{"compound": "Co2ZnSi", "space_group": "P4/mmm", "system": "(102) surface", "method": "r2SCAN", "surface formation energy [J/m²]": 1.86}
{"compound": "MgZr2O5 (magnesium zirconium oxide)", "space_group": "Cmcm", "system": "(100)-oriented surface", "method": "r2SCAN", "surface formation energy [J/m²]": 1.04}
{"compound": "NaDyS2", "space_group": "R-3m", "system": "(10-17) surface", "method": "r²SCAN+rVV10", "surface formation energy [J/m²]": 0.69}
{"compound": "Mg2GeS4", "space_group": "I-4", "system": "(110) surface", "method": "r2SCAN", "remark": "may be polar", "surface formation energy [J/m²]": 0.94}
{"compound": "Y2IrO6 (yttrium iridium oxide)", "space_group": "P21/c", "system": "(011)-oriented surface", "method": "r2SCAN", "surface formation energy [J/m²]": 0.82}
{"compound": "(110)-oriented Al8SbP7 surface", "space_group": "F-43m", "method": "r2SCAN", "surface formation energy [J/m²]": 0.91}
{"compound": "(001)-oriented SrB2S4 surface", "space_group": "P21/c", "method": "r2SCAN", "surface formation energy [J/m²]": 0.39}
{"compound": "GeTe", "space_group": "Cmcm", "system": "(061) surface", "method": "r²SCAN+D4", "surface formation energy [J/m²]": 0.23}
{"compound": "MgCd3S4 (magnesium cadmium sulfide)", "space_group": "P-43m", "system": "(210)-oriented surface", "method": "r2SCAN", "surface formation energy [J/m²]": 0.64}
{"compound": "CaBi2Se4", "space_group": "Pm", "system": "(001) surface", "method": "r2SCAN", "surface formation energy [J/m²]": 0.06}
{"compound": "MgRh2S4 (magnesium rhodium sulfide)", "space_group": "Fd-3m", "system": "(110)-oriented surface", "method": "r2SCAN", "remark": "may be polar", "surface formation energy [J/m²]": 1.17}
{"compound": "Bi3ScSe6", "space_group": "P21/m", "system": "(001) surface", "method": "r²SCAN+rVV10", "surface formation energy [J/m²]": 0.36}
{"compound": "In2AlN3 (indium aluminum nitride)", "space_group": "Cmc21", "system": "(100)-oriented surface", "method": "r2SCAN", "surface formation energy [J/m²]": 1.70}
{"compound": "Mn8Ir intermetallic", "space_group": "I4/mmm", "system": "(211)-oriented surface", "method": "r2SCAN", "surface formation energy [J/m²]": 1.85}
{"compound": "(100)-oriented orthorhombic calcium stannate surface", "method": "r2SCAN", "surface formation energy [J/m²]": 1.49}
{"compound": "(103)-oriented PrMo2Si2C surface", "space_group": "P4/mmm", "method": "r2SCAN", "surface formation energy [J/m²]": 1.84}